HSE06 gives an N atom (bonded to 1 H at 1.01 Å and 2 Si at 1.73 to 1.75 Å; bonded to the added H; 0.7 Å into the 4H-SiC from the interface) at a Si vacancy with added 4 H (charge 0; 1.9 Å into the 4H-SiC from the interface) in a stack of nitrided SiO$_{2}$/4H-SiC(11$\bar{2}$0) (remark: one small model of the interface) an intrinsic-atomic-orbital (IAO) charge of N (ground state) of -1.03 e.

HSE06 gives an N atom (bonded to 3 Si at 1.64 to 1.80 Å; 2.9 Å from the defect's centre; 4.3 Å into the amorphous Si3N4 from the interface at the Ga face (0001) of GaN) at an N vacancy (charge +1; 5.1 Å into the amorphous Si3N4 from the interface at the Ga face (0001) of GaN) in a stack of Si3N4 on the polar faces of GaN (remark: one small model of the interface; includes a wider rearrangement of the stack; atoms move off their sites) an intrinsic-atomic-orbital (IAO) charge of N (ground state) of -1.11 e.